Calculated properties

Rb5NaSOTe in P4mm by TM => electron effective mass 0.42 mₑ